Compound & Symmetry & System & measured & Method & Remark & Result \\
\hline
Nb2S5 & I4/mmm & at 6 gigapascals & - & GFN1-xTB (tight binding) & - & density of states within about 0.2 eV of the Fermi level 1.231 states/eV per atom \\
Ag2Ca2CTe & P-6m2 & - & - & LAK & doubtful & density of states within about 0.2 eV of the Fermi level 0.021 states/eV per atom \\
TaZr & R-3m & - & - & PBEsol & - & density of states within about 0.2 eV of the Fermi level 1.388 states/eV per atom; mean Fermi velocity 5.056 10⁵ m/s \\
Ni2ReSi & Fm-3m & - & - & rSCAN & - & density of states within about 0.2 eV of the Fermi level 0.744 states/eV per atom; mean Fermi velocity 3.175 10⁵ m/s; spin polarisation near the Fermi level -9.39 % \\
GeSn7 & P-43m & - & - & PW91 & doubtful & density of states within about 0.2 eV of the Fermi level 0.094 states/eV per atom \\
NiCoO4 & - & nanosheet & - & PBE & - & density of states within about 0.2 eV of the Fermi level 0.419 states/eV per atom; spin polarisation near the Fermi level -94.21 %; largest spin moment on one atom 0.757 μB \\
MoTiTe4 & P-6m2 & - & - & rev-vdW-DF2 & - & density of states within about 0.2 eV of the Fermi level 0.321 states/eV per atom \\
Ge3SiC2 & P3m1 & at 0.5 gigapascals & - & rVV10 & - & density of states within about 0.2 eV of the Fermi level 0.286 states/eV per atom \\
ReW4 & R-3m & - & - & PBEsol & - & density of states within about 0.2 eV of the Fermi level 0.656 states/eV per atom \\
Ir5La & P6/mmm & with the lattice vectors of LaNi5 & - & PW91 & - & density of states within about 0.2 eV of the Fermi level 0.975 states/eV per atom \\
MoAs & P63/mmc & - & - & LDA & - & density of states within about 0.2 eV of the Fermi level 0.519 states/eV per atom; mean Fermi velocity 5.168 10⁵ m/s \\
RuBiO3 & R3c & - & - & r2SCAN & - & density of states within about 0.2 eV of the Fermi level 0.569 states/eV per atom \\
MnRu3 & Pmmm & - & - & rSCAN & doubtful & density of states within about 0.2 eV of the Fermi level 0.956 states/eV per atom; mean Fermi velocity 3.896 10⁵ m/s; spin polarisation near the Fermi level 10.32 %; largest spin moment on one atom 3.358 μB \\
TiScLa2O6 & P4/mmm & at 4.5 gigapascals & - & PBE & - & density of states within about 0.2 eV of the Fermi level 0.481 states/eV per atom; spin polarisation near the Fermi level 12.49 % \\
MnTe & P63/mmc & under biaxial strain of +0.5% in the (11-20) plane & unstrained MnTe (NiAs type, P63/mmc): ordered moment 5 μB (for Mn) & LDA & - & density of states within about 0.2 eV of the Fermi level 0.533 states/eV per atom; mean Fermi velocity 2.774 10⁵ m/s; largest spin moment on one atom 3.510 μB \\
CoTa2 & I4/mcm & under biaxial strain of -1% in the (001) plane & - & PBE & - & density of states within about 0.2 eV of the Fermi level 0.857 states/eV per atom; energy relative to the unstrained cell 4.260 meV/atom; mean in-plane stress, positive in tension -4.324 GPa \\